BaWF6 (R-3m) was studied in DFT (PBEsol) (remark: doubtful: it relaxed to a cell whose proportions differ from the given one's by over 8%), where its compression modulus equals 56 GPa.

Ca2Pd4SiGeAs2 (Amm2, No. 38) was studied in PET-MAD-S 1.6 (machine-learned potential), where its compression modulus equals 92 GPa.

Within PET-OMAD-S (machine-learned potential), ZnAu2Al (Cm, No. 8) is found to have a compression modulus of 121 GPa.

Within PET-MAD-S 1.6 (machine-learned potential), Cs2H2S (C2/c, No. 15) is found to have a compression modulus of 16 GPa.

Mg4InSn (P4/mmm) was studied in PET-MAD-S 1.6 (machine-learned potential), where its compression modulus equals 40 GPa.

Within DFT (PBEsol), CuCdScS3 (Cm, No. 8) is found to have a compression modulus of 72 GPa.

Sn2Sb2Te5 (P-3m1, No. 164) was studied in rVV10, where its compression modulus equals 37 GPa.

Within MACE-MPA-0 (machine-learned potential), Zr3CuPtNiAl3 (P-6) is found to have a compression modulus of 130 GPa.

YZrSb2 (R-3m) was studied in DFT (PBEsol), where its compression modulus equals 82 GPa.

In the lab, Zn0.5Mn0.5Se (alloy) shows a bulk modulus of 55 GPa (ultrasonic). Within MACE-MPA-0 (machine-learned potential), MnZnSe2 (R-3m, No. 166) (remark: not the ground state) is found to have a compression modulus of 71 GPa.

Cs2NaLiS2 (P-4m2, No. 115) was studied in PET-OMat-S (machine-learned potential), where its compression modulus equals 20 GPa.

Within DFT (PBEsol), Ca2Hg2SiGe (P-6m2, No. 187) is found to have a compression modulus of 53 GPa.